{"formula": "InGaZnO₄ (amorphous)", "case": "O atom (bonded to 2 Ga and 1 Zn; 3.50 Å from the defect) at an O vacancy holding one H (charge -1; as H on metal; the missing O was bonded to 1 In and 3 Zn; nearest metals Zn at 1.7 Å, Zn at 1.9 Å, Zn at 2.6 Å, In at 3.1 Å and Ga at 3.3 Å)", "xc": "HSE06 on r2SCAN geometries", "remark": "such values missed their lab check; a learned potential made the glass; metals trap two of the electrons, and in HSE06 such forms are almost never as stable as charge +1", "quadrupole coupling C_Q of ¹⁷O [MHz]": 5.31}
{"formula": "amorphous In-Ga-Zn oxide (In:Ga:Zn = 1:2:1)", "case": "O atom (bonded to 3 Ga at 1.85 to 2.01 Å), defect-free, quenched sample 3", "xc": "r2SCAN with semicore states", "remark": "such values missed their lab check; a learned potential made the glass", "quadrupole coupling C_Q of ¹⁷O [MHz]": 5.44}
{"formula": "amorphous 3:1:2 indium-gallium-zinc oxide", "case": "O atom (bonded to 1 In, 1 Ga and 1 Zn at 1.85 to 2.19 Å), defect-free quenched configuration #1", "xc": "r2SCAN with semicore states", "remark": "such values missed their lab check; a learned potential made the glass; the sign means little, as η is near 1", "quadrupole coupling C_Q of ¹⁷O [MHz]": 4.74}
{"formula": "Ga₂O₃ (amorphous)", "case": "O atom (bonded to 3 Ga; 3.43 Å from the defect) at interstitial H (charge +1; as a hydroxyl; nearest metals Ga at 2.3 Å, Ga at 2.6 Å, Ga at 2.7 Å, Ga at 2.8 Å and Ga at 2.9 Å)", "xc": "LAK on r2SCAN geometries", "remark": "such values missed their lab check; a learned potential made the glass; includes a lasting rearrangement of the glass", "quadrupole coupling C_Q of ¹⁷O [MHz]": 5.30}